Computed values

| Crystal | Space group | System | Method | Remark | Result |
|---|---|---|---|---|---|
| amorphous ternary oxide containing indium and zinc in a mole ratio of 1 to 2 | - | O atom (neighbours Zn at 1.98 Å (which has 4 O), In at 2.06 Å (5 O), In at 2.10 Å (5 O); 2.53 Å from the defect) at an O vacancy (charge 0; the missing O was bonded to 2 In and 2 Zn; nearest metals In at 2.0 Å, Zn at 2.0 Å, Zn at 2.1 Å, In at 2.4 Å and Zn at 3.4 Å) | LAK ΔSCF on r2SCAN geometries | not checked against measurements; a learned potential made the glass; it may ionize in a larger cell | O 1s core-level shift (CLS) from the mean O binding energy in the pristine film -0.22 eV |
| low-density a-InGaZnO4 (ρ = 5.24 g/cm³) | - | O atom (neighbours Ga at 1.89 Å (which has 4 O), Ga at 1.94 Å (4 O), Zn at 2.03 Å (4 O), Zn at 2.10 Å (5 O)), defect-free, quenched sample 2 | HSE06 ΔSCF on r2SCAN geometries | not checked against measurements; a learned potential made the glass | O 1s core-level shift (CLS) from the mean O binding energy in the pristine film 0.80 eV |
| amorphous 3:2:1 indium-gallium-zinc oxide | - | O atom (neighbours Ga at 1.80 Å (which has 4 O), In at 2.13 Å (6 O), In at 2.23 Å (5 O), Zn at 2.36 Å (4 O); 2.6 Å from the defect) at an O vacancy holding two H (charge 0; as two H on metals; the missing O was bonded to 2 In and 1 Zn; nearest metals In at 2.0 Å, Zn at 2.3 Å, In at 2.4 Å, Ga at 2.8 Å and Ga at 3.4 Å) | LAK ΔSCF on r2SCAN geometries | not checked against measurements; a learned potential made the glass | O 1s core-level shift (CLS) from the mean O binding energy in the pristine film 0.04 eV |
| amorphous ternary oxide containing indium and gallium in a mole ratio of 1 to 5 | - | O atom (neighbours Ga at 1.84 Å (which has 4 O), Ga at 1.88 Å (3 O), In at 2.14 Å (5 O); 2.81 Å from the defect) at interstitial H (charge -1; as H on metal; nearest metals Ga at 1.5 Å, Ga at 2.8 Å, Ga at 3.1 Å, Ga at 3.3 Å and In at 3.4 Å) | r2SCAN ΔSCF | not checked against measurements; a learned potential made the glass; usually not the lowest form at this charge; without the cell's charged background, about 0.2 eV higher per unit of positive charge | O 1s core-level shift (CLS) from the mean O binding energy in the pristine film -0.11 eV |
| alpha-quartz SiO2 | #154 | C–Zr complex (CO–ZrSi), charge +2, atom: O with 1 C at 1.27 Å and 1 Si at 1.73 Å, 1.3 Å from the defect | HSE06 ΔSCF on r2SCAN geometries | such values missed their lab check | O 1s XPS chemical shift relative to the defect-free host 3.65 eV |
| amorphous ternary oxide containing gallium and zinc in a mole ratio of 1 to 1 | - | O atom (neighbours Ga at 1.80 Å (which has 4 O), Zn at 1.88 Å (4 O), Zn at 2.03 Å (4 O)), defect-free, quenched sample 2 | r2SCAN ΔSCF | not checked against measurements; a learned potential made the glass | O 1s core-level shift (CLS) from the mean O binding energy in the pristine film -0.23 eV |
| amorphous 4:1:1 indium-gallium-zinc oxide | - | O atom (neighbours In at 2.10 Å (which has 5 O), In at 2.12 Å (6 O), In at 2.26 Å (6 O), In at 2.28 Å (5 O); 3.62 Å from the defect) at interstitial H (charge -1; as H on metal; nearest metals Zn at 1.7 Å, In at 2.1 Å, Ga at 2.2 Å, In at 3.2 Å and In at 3.7 Å) | LAK ΔSCF on r2SCAN geometries | not checked against measurements; a learned potential made the glass; usually not the lowest form at this charge; includes a lasting rearrangement of the glass; without the cell's charged background, about 0.2 eV higher per unit of positive charge | O 1s core-level shift (CLS) from the mean O binding energy in the pristine film 0.05 eV |
| HfO2/SiO2 on strained Si0.75Ge0.25(001) lattice-matched in plane to Si | - | O atom (bonded to 2 Si at 1.61 to 1.69 Å with an angle of 157°; 1.7 Å from the defect's centre; 0.1 Å into the amorphous SiO2 from the Si0.75Ge0.25/SiO2 interface at the channel's lower face) at a Si dangling bond (backed by two Ge and one O) (charge -1; at the Si0.75Ge0.25/SiO2 interface at the channel's lower face) in a stack | PBEsol ΔSCF on HSE06 geometries | atoms' shifts narrowly missed their lab check; one small model of the interface; the alloy is an ordered stand-in | O 1s chemical shift relative to the same atom in the absence of the defect -0.87 eV; initial-state term of ΔEB(O 1s) relative to the same atom in the defect-free model -0.67 eV; contribution of final-state screening to the oxygen 1s XPS shift compared with the same atom without the defect -0.20 eV |